1. Rb2SrSnPbSe4 [#8]: r2SCAN meta-GGA highest Γ-point phonon frequency of the simulation cell 204.9 cm⁻¹, E_mix (ref. Rb2SrSn2Se4 and Rb2SrPb2Se4, both C2/m) -1.019 meV/atom
2. Al3GaN3P [#8]: r2SCAN meta-GGA highest Γ-point phonon frequency of the simulation cell 671.3 cm⁻¹, E_mix (ref. Ga4N3P and Al4N3P, both Cm) 4.877 meV/atom
3. LaRh2PdB [P4/mmm]: MACE-MPA-0 (machine-learned potential) highest Γ-point phonon frequency of the simulation cell 488.9 cm⁻¹
4. Sr2ScSbO6 [#225]: r2SCAN meta-GGA highest Γ-point phonon frequency of the simulation cell 824.4 cm⁻¹
5. Ag2Zn2In2Te3Se3 [#1]: r2SCAN meta-GGA highest Γ-point phonon frequency of the simulation cell 215.6 cm⁻¹, E_mix (ref. AgZnInTe3 and AgZnInSe3, both Cm) 10.69 meV/atom
6. In3AsN2 [Cmc21]: MACE-MPA-0 (machine-learned potential) highest Γ-point phonon frequency of the simulation cell 491.1 cm⁻¹, E_mix (ref. InN and InAs, both P63mc) 74.43 meV/atom
7. MgZnSn2O6 [#44]: r2SCAN meta-GGA highest Γ-point phonon frequency of the simulation cell 755.0 cm⁻¹, E_mix (ref. ZnSnO3 and MgSnO3, both Amm2) 0.824 meV/atom
8. BeZn3SeS3 [#25]: r²SCAN+D3(BJ) highest Γ-point phonon frequency of the simulation cell 532.0 cm⁻¹
9. CaPbF4 [P4/mmm]: r2SCAN meta-GGA highest Γ-point phonon frequency of the simulation cell 371.1 cm⁻¹, E_mix (ref. CaF2 and PbF2, both Fm-3m) 21.14 meV/atom
10. InAl3P2As2 [Cmm2]: PET-OMAD-S (machine-learned potential) highest Γ-point phonon frequency of the simulation cell 402.6 cm⁻¹
11. Ga2Al4InP7 [Cm]: HSE06 hybrid DFT highest Γ-point phonon frequency of the simulation cell 462.7 cm⁻¹, E_mix (ref. Ga2Al5P7 and Ga2In5P7, both Imm2) 4.411 meV/atom
12. Ba2AuAgAs2 [Amm2]: PET-MAD-S 1.6 (machine-learned potential) highest Γ-point phonon frequency of the simulation cell 171.7 cm⁻¹
13. LuInV2O8 [I-4m2]: B3LYP+SOC highest Γ-point phonon frequency of the simulation cell 934.7 cm⁻¹
14. Al4SeS5 [#8]: r²SCAN+D3(BJ) highest Γ-point phonon frequency of the simulation cell 541.0 cm⁻¹, E_mix (ref. Al2Se3 and Al2S3, both P3m1) 1.141 meV/atom
15. CaMg3Te4 [#215]: r2SCAN meta-GGA highest Γ-point phonon frequency of the simulation cell 265.1 cm⁻¹, E_mix (ref. MgTe and CaTe, both F-43m) 26.32 meV/atom
16. TaNbAgCl12 [P1]: HSE06+D3(BJ) highest Γ-point phonon frequency of the simulation cell 422.7 cm⁻¹, E_mix (ref. Ta2AgCl12 and Nb2AgCl12, both P-1) -0.117 meV/atom